DFT results

amorphous oxide of In and Ga in the atomic ratio 1:5, O atom (bonded to 1 In and 2 Ga; 3.16 Å from the defect) at an O vacancy (charge 0; the missing O was bonded to 1 In and 2 Ga; nearest metals In at 1.4 Å, Ga at 1.5 Å, Ga at 2.5 Å, In at 3.4 Å and Ga at 3.6 Å) by r²SCAN (remark: such values missed their lab check; a learned potential made the glass) → NQCC C_Q for ¹⁷O 6.00 MHz, asymmetry parameter of the nuclear quadrupole interaction 0.15
amorphous oxide with a metal composition of In:Ga:Zn = 2:1:3, O atom (bonded to 4 In; 3.98 Å from the defect) at an O vacancy with one H 3.7 Å away (charge +1; as H on metal; the missing O was bonded to 3 In and 2 Zn; the metals nearest to the vacant site are Zn at 2.2 Å, In at 2.2 Å, In at 2.3 Å, In at 2.5 Å and Zn at 2.5 Å) by HSE06 on r2SCAN geometries (remark: such values missed their lab check; a learned potential made the glass) → NQCC C_Q for ¹⁷O -2.36 MHz
amorphous In2O3, O atom (bonded to 3 In; 2.64 Å from the defect) at interstitial H (charge -1; as a hydroxyl; nearest metals In at 2.6 Å, In at 2.7 Å, In at 2.8 Å, In at 3.5 Å and In at 3.6 Å) by r²SCAN (remark: such values missed their lab check; a learned potential made the glass; the structure isn't a minimum in HSE06; it may ionize in a larger cell; metals trap two of the electrons, and in HSE06 such forms are almost never as stable as charge +1; includes a lasting rearrangement of the glass) → NQCC C_Q for ¹⁷O 4.34 MHz, asymmetry parameter of the nuclear quadrupole interaction 0.64
amorphous oxide of Ga and Zn in the atomic ratio 1:1, O atom (bonded to 2 Ga and 1 Zn; 3.39 Å from the defect) at an O vacancy (charge +2; the missing O was bonded to 2 Ga and 1 Zn; nearest metals Zn at 2.5 Å, Ga at 2.9 Å, Ga at 2.9 Å, Zn at 2.9 Å and Ga at 3.1 Å) by r²SCAN (remark: such values missed their lab check; a learned potential made the glass; includes a lasting rearrangement of the glass) → NQCC C_Q for ¹⁷O 5.82 MHz, asymmetry parameter of the nuclear quadrupole interaction 0.26
amorphous oxide of Ga and Zn in the atomic ratio 2:1, O atom (bonded to 3 Ga; 3.98 Å from the defect) at an O vacancy (charge 0; the missing O was bonded to 3 Ga; nearest metals Ga at 1.4 Å, Ga at 1.5 Å, Ga at 2.8 Å, Ga at 3.4 Å and Ga at 3.6 Å) by LAK on r2SCAN geometries (remark: such values missed their lab check; a learned potential made the glass; includes a lasting rearrangement of the glass) → NQCC C_Q for ¹⁷O 5.13 MHz
amorphous oxide with a metal composition of In:Ga:Zn = 4:1:1, O atom (bonded to 2 In and 1 Zn at 2.06 to 2.20 Å), pristine structure from quench run 7 by LAK on r2SCAN geometries (remark: such values missed their lab check; a learned potential made the glass) → NQCC C_Q for ¹⁷O -2.99 MHz
amorphous oxide of In and Zn in the atomic ratio 2:1, O atom (bonded to 1 In and 2 Zn; 2.89 Å from the defect) at an O vacancy holding one H (charge +1; as H on metal; the missing O was bonded to 3 In and 1 Zn; nearest metals In at 2.1 Å, Zn at 2.4 Å, In at 2.6 Å, In at 2.7 Å and In at 3.0 Å) by HSE06 on r2SCAN geometries (remark: such values missed their lab check; a learned potential made the glass; includes a lasting rearrangement of the glass) → NQCC C_Q for ¹⁷O 2.33 MHz
amorphous Ga-Zn oxide (Ga:Zn = 5:1), O atom (of a hydroxyl; neighbours Ga at 1.96 Å (which has 5 O), Ga at 1.97 Å (5 O); H at 0.974 Å; 0.97 Å from the defect) at interstitial H (charge -1; as a hydroxyl; nearest metals Ga at 2.4 Å, Ga at 2.5 Å, Ga at 2.5 Å, Ga at 2.7 Å and Ga at 2.9 Å) by HSE06 on r2SCAN geometries (remark: such values missed their lab check; a learned potential made the glass; metals trap two of the electrons; includes a lasting rearrangement of the glass) → NQCC C_Q for ¹⁷O -6.43 MHz, asymmetry parameter of the nuclear quadrupole interaction 0.83
amorphous In-Ga oxide (In:Ga = 1:1), O atom (bonded to 3 In; 3.34 Å from the defect) at an O vacancy holding one H (charge -1; as H on metal; the missing O was bonded to 2 In and 1 Ga; nearest metals Ga at 1.9 Å, In at 2.3 Å, In at 2.5 Å, In at 3.6 Å and Ga at 3.7 Å) by LAK on r2SCAN geometries (remark: such values missed their lab check; a learned potential made the glass; it may ionize in a larger cell; metals trap two of the electrons, and in HSE06 such forms are almost never as stable as charge +1) → NQCC C_Q for ¹⁷O 5.34 MHz
amorphous oxide with a metal composition of In:Ga:Zn = 2:3:1, O atom (bonded to 4 In; 3.06 Å from the defect) at an O vacancy holding one H (charge +1; as H on metal; the missing O was bonded to 1 In, 2 Ga and 1 Zn; nearest metals Ga at 1.8 Å, Zn at 2.2 Å, In at 2.4 Å, Ga at 3.1 Å and Zn at 3.5 Å) by r²SCAN (remark: such values missed their lab check; a learned potential made the glass; includes a lasting rearrangement of the glass) → NQCC C_Q for ¹⁷O 1.17 MHz, asymmetry parameter of the nuclear quadrupole interaction 0.35
amorphous In-Ga-Zn oxide (In:Ga:Zn = 4:2:3), O atom (bonded to 4 In; 3.97 Å from the defect) at an O vacancy with one H 3.4 Å away (charge -1; as H on metal; the missing O was bonded to 1 In, 1 Ga and 2 Zn; the metals nearest to the vacant site are In at 1.4 Å, In at 2.1 Å, In at 2.1 Å, Zn at 3.0 Å and Ga at 3.4 Å) by HSE06 on r2SCAN geometries (remark: such values missed their lab check; a learned potential made the glass; metals trap two of the electrons, and in HSE06 such forms are almost never as stable as charge +1) → NQCC C_Q for ¹⁷O 2.42 MHz
amorphous oxide with a metal composition of In:Ga:Zn = 1:2:1, O atom (bonded to 3 Ga and 1 Zn; 3.02 Å from the defect) at interstitial H (charge -1; as H on metal; nearest metals Ga at 1.6 Å, Zn at 2.1 Å, In at 2.8 Å, Zn at 3.0 Å and Zn at 3.2 Å) by LAK on r2SCAN geometries (remark: such values missed their lab check; a learned potential made the glass; usually not the lowest form at this charge) → NQCC C_Q for ¹⁷O 3.71 MHz
amorphous In-Ga-Zn oxide (In:Ga:Zn = 3:1:2), O atom (bonded to 1 In and 2 Ga; 3.28 Å from the defect) at an O vacancy holding one H (charge -1; as H on metal; the missing O was bonded to 1 In and 2 Zn; nearest metals Zn at 1.8 Å, Zn at 2.0 Å, In at 2.1 Å, In at 3.3 Å and Ga at 3.4 Å) by r²SCAN (remark: such values missed their lab check; a learned potential made the glass; it may ionize in a larger cell; metals trap two of the electrons, and in HSE06 such forms are almost never as stable as charge +1) → NQCC C_Q for ¹⁷O 5.19 MHz, asymmetry parameter of the nuclear quadrupole interaction 0.14
amorphous oxide with a metal composition of In:Ga:Zn = 2:1:2, O atom (neighbours Ga at 1.88 Å (which has 4 O), In at 2.06 Å (4 O), In at 2.23 Å (6 O); 1.68 Å from the defect) at an O vacancy (charge +2; the missing O was bonded to 1 In, 1 Ga and 1 Zn; nearest metals Ga at 1.9 Å, Zn at 2.0 Å, In at 2.6 Å, Ga at 3.3 Å and Ga at 3.3 Å) by HSE06 on r2SCAN geometries (remark: such values missed their lab check; a learned potential made the glass; includes a lasting rearrangement of the glass) → NQCC C_Q for ¹⁷O 5.04 MHz, asymmetry parameter of the nuclear quadrupole interaction 0.24
InGaZnO₄ (amorphous, low density, 5.53 g/cm³), O atom (bonded to 2 In and 1 Zn; 3.21 Å from the defect) at an O vacancy with one H 2.2 Å away (charge -1; as H on metal; the missing O was bonded to 2 In and 1 Ga; the metals nearest to the vacant site are In at 1.4 Å, In at 1.9 Å, Ga at 2.9 Å, Zn at 3.0 Å and Ga at 3.1 Å) by HSE06 on r2SCAN geometries (remark: such values missed their lab check; a learned potential made the glass; it may ionize in a larger cell; metals trap two of the electrons, and in HSE06 such forms are almost never as stable as charge +1) → NQCC C_Q for ¹⁷O 4.92 MHz
amorphous oxide of Ga and Zn in the atomic ratio 1:2, O atom (bonded to 1 Ga and 2 Zn; 3.43 Å from the defect) at interstitial H (charge -1; as H on metal; nearest metals Zn at 1.7 Å, Ga at 1.7 Å, Ga at 2.7 Å, Zn at 2.8 Å and Zn at 3.1 Å) by LAK on r2SCAN geometries (remark: such values missed their lab check; a learned potential made the glass; usually not the lowest form at this charge; the sign means little, as η is near 1) → NQCC C_Q for ¹⁷O 2.85 MHz
amorphous oxide with a metal composition of In:Ga:Zn = 3:1:1, O atom (bonded to 2 In and 1 Ga; 2.91 Å from the defect) at interstitial H (charge +1; as a hydroxyl; nearest metals Zn at 2.2 Å, In at 2.4 Å, In at 2.6 Å, Ga at 2.6 Å and In at 2.9 Å) by r²SCAN (remark: such values missed their lab check; a learned potential made the glass) → NQCC C_Q for ¹⁷O 3.84 MHz, asymmetry parameter of the nuclear quadrupole interaction 0.22
amorphous In-Ga-Zn oxide (In:Ga:Zn = 1:3:2), O atom (neighbours Ga at 1.93 Å (which has 4 O), Ga at 1.93 Å (4 O), Zn at 1.99 Å (4 O), Zn at 2.16 Å (4 O); 1.76 Å from the defect) at an O vacancy (charge +2; the missing O was bonded to 1 In, 1 Ga and 2 Zn; nearest metals Ga at 2.0 Å, Zn at 2.1 Å, Zn at 2.5 Å, In at 2.7 Å and Ga at 3.5 Å) by r²SCAN (remark: such values missed their lab check; a learned potential made the glass; includes a lasting rearrangement of the glass) → NQCC C_Q for ¹⁷O -3.61 MHz, asymmetry parameter of the nuclear quadrupole interaction 0.82
amorphous In-Zn oxide (In:Zn = 1:2), O atom (bonded to 1 In and 3 Zn; 2.68 Å from the defect) at an O vacancy holding one H (charge -1; as H on metal; the missing O was bonded to 2 In and 2 Zn; nearest metals Zn at 1.9 Å, In at 1.9 Å, Zn at 2.4 Å, In at 2.6 Å and Zn at 3.0 Å) by LAK on r2SCAN geometries (remark: such values missed their lab check; a learned potential made the glass; it may ionize in a larger cell; metals trap two of the electrons, and in HSE06 such forms are almost never as stable as charge +1) → NQCC C_Q for ¹⁷O -1.70 MHz
amorphous In-Ga oxide (In:Ga = 1:2), O atom (neighbours In at 2.10 Å (which has 5 O), In at 2.15 Å (5 O), In at 2.16 Å (6 O); 2.56 Å from the defect) at interstitial H (charge -1; as H on metal; nearest metals In at 1.8 Å, Ga at 2.3 Å, Ga at 2.5 Å, In at 3.0 Å and In at 3.1 Å) by LAK on r2SCAN geometries (remark: such values missed their lab check; a learned potential made the glass; usually not the lowest form at this charge) → NQCC C_Q for ¹⁷O 5.01 MHz, asymmetry parameter of the nuclear quadrupole interaction 0.44
amorphous oxide with a metal composition of In:Ga:Zn = 1:1:4, O atom (bonded to 1 Ga and 3 Zn; 3.05 Å from the defect) at an O vacancy holding one H (charge +1; as H on metal; the missing O was bonded to 1 In and 3 Zn; nearest metals Zn at 1.8 Å, Zn at 1.8 Å, Zn at 2.0 Å, In at 2.4 Å and Ga at 3.6 Å) by r²SCAN (remark: such values missed their lab check; a learned potential made the glass) → NQCC C_Q for ¹⁷O -2.33 MHz, asymmetry parameter of the nuclear quadrupole interaction 0.78
amorphous oxide of In and Zn in the atomic ratio 1:5, O atom (bonded to 4 Zn at 1.94 to 2.06 Å), pristine structure from quench run 5 by r2SCAN with semicore states (remark: such values missed their lab check; a learned potential made the glass) → NQCC C_Q for ¹⁷O -3.14 MHz
a-Ga₂O₃, O atom (neighbours Ga at 1.83 Å (which has 5 O), Ga at 1.89 Å (4 O), Ga at 1.94 Å (5 O); 3.16 Å from the defect) at an O vacancy holding one H (charge +1; as H on metal; the missing O was bonded to 3 Ga; nearest metals Ga at 1.7 Å, Ga at 2.1 Å, Ga at 2.3 Å, Ga at 3.3 Å and Ga at 3.3 Å) by LAK on r2SCAN geometries (remark: such values missed their lab check; a learned potential made the glass) → NQCC C_Q for ¹⁷O 5.31 MHz, asymmetry parameter of the nuclear quadrupole interaction 0.26
amorphous In-Ga-Zn oxide (In:Ga:Zn = 1:4:1), O atom (bonded to 2 Ga and 1 Zn; 2.90 Å from the defect) at an O vacancy holding two H (charge 0; as two H on metals; the missing O was bonded to 1 In, 1 Ga and 1 Zn; nearest metals Ga at 1.7 Å, Zn at 2.1 Å, In at 2.3 Å, Ga at 3.3 Å and Ga at 3.7 Å) by LAK on r2SCAN geometries (remark: such values missed their lab check; a learned potential made the glass) → NQCC C_Q for ¹⁷O 6.13 MHz
amorphous oxide of In and Ga in the atomic ratio 3:1, O atom (neighbours In at 2.11 Å (which has 6 O), In at 2.11 Å (6 O), In at 2.18 Å (6 O), In at 2.50 Å (5 O); 2.36 Å from the defect) at interstitial H (charge -1; as H on metal; nearest metals In at 1.8 Å, In at 2.3 Å, Ga at 2.4 Å, Ga at 2.6 Å and Ga at 2.9 Å) by r²SCAN (remark: such values missed their lab check; a learned potential made the glass; it may ionize in a larger cell; usually not the lowest form at this charge) → NQCC C_Q for ¹⁷O 3.51 MHz, asymmetry parameter of the nuclear quadrupole interaction 0.89
amorphous oxide of In and Ga in the atomic ratio 2:1, O atom (bonded to 2 In and 1 Ga; 3.05 Å from the defect) at an O vacancy holding two H (charge +2; as one H on metal and a hydroxyl; the missing O was bonded to 2 In and 2 Ga; nearest metals Ga at 1.9 Å, In at 2.2 Å, In at 2.3 Å, Ga at 3.3 Å and Ga at 3.5 Å) by HSE06 on r2SCAN geometries (remark: such values missed their lab check; a learned potential made the glass) → NQCC C_Q for ¹⁷O -4.44 MHz
amorphous oxide of Ga and Zn in the atomic ratio 1:5, O atom (bonded to 4 Zn; 3.14 Å from the defect) at interstitial H (charge +1; as a hydroxyl; nearest metals Zn at 2.3 Å, Zn at 2.4 Å, Zn at 2.4 Å, Ga at 2.6 Å and Zn at 3.1 Å) by r²SCAN (remark: such values missed their lab check; a learned potential made the glass; includes a lasting rearrangement of the glass) → NQCC C_Q for ¹⁷O 1.02 MHz, asymmetry parameter of the nuclear quadrupole interaction 0.55
amorphous oxide with a metal composition of In:Ga:Zn = 5:1:3, O atom (bonded to 4 In; 3.06 Å from the defect) at an O vacancy holding one H (charge -1; as H on metal; the missing O was bonded to 2 In and 2 Zn; nearest metals In at 1.7 Å, In at 2.0 Å, Zn at 2.3 Å, Zn at 2.9 Å and Ga at 3.6 Å) by HSE06 on r2SCAN geometries (remark: such values missed their lab check; a learned potential made the glass; it may ionize in a larger cell; metals trap two of the electrons, and in HSE06 such forms are almost never as stable as charge +1) → NQCC C_Q for ¹⁷O -2.53 MHz
amorphous oxide with a metal composition of In:Ga:Zn = 3:2:1, O atom (bonded to 2 In, 1 Ga and 1 Zn; 2.72 Å from the defect) at interstitial H (charge -1; as H on metal; nearest metals In at 1.8 Å, In at 1.9 Å, Ga at 2.9 Å, Ga at 3.0 Å and Ga at 3.1 Å) by HSE06 on r2SCAN geometries (remark: such values missed their lab check; a learned potential made the glass; usually not the lowest form at this charge; includes a lasting rearrangement of the glass) → NQCC C_Q for ¹⁷O -2.66 MHz
amorphous oxide with a metal composition of In:Ga:Zn = 10:1:1, O atom (bonded to 4 In at 2.12 to 2.24 Å) (the lower in coupling of 2 such), pristine structure from quench run 5 by LAK on r2SCAN geometries (remark: such values missed their lab check; a learned potential made the glass) → NQCC C_Q for ¹⁷O -1.40 MHz
amorphous oxide with a metal composition of In:Ga:Zn = 1:3:6, O atom (bonded to 1 In and 2 Ga; 3.26 Å from the defect) at an O vacancy with one H 2.9 Å away (charge -1; as H on metal; the missing O was bonded to 1 Ga and 3 Zn; the metals nearest to the vacant site are Zn at 1.7 Å, Ga at 1.7 Å, Zn at 1.7 Å, Zn at 2.6 Å and Zn at 2.9 Å) by HSE06 on r2SCAN geometries (remark: such values missed their lab check; a learned potential made the glass; metals trap two of the electrons, and in HSE06 such forms are almost never as stable as charge +1) → NQCC C_Q for ¹⁷O 5.18 MHz
amorphous oxide with a metal composition of In:Ga:Zn = 5:1:6, O atom (bonded to 2 In, 1 Ga and 1 Zn; 3.25 Å from the defect) at an O vacancy (charge 0; the missing O was bonded to 1 In and 3 Zn; nearest metals In at 1.8 Å, Zn at 1.9 Å, Zn at 2.1 Å, Zn at 2.7 Å and Zn at 3.7 Å) by r²SCAN (remark: such values missed their lab check; a learned potential made the glass) → NQCC C_Q for ¹⁷O 2.67 MHz, asymmetry parameter of the nuclear quadrupole interaction 0.76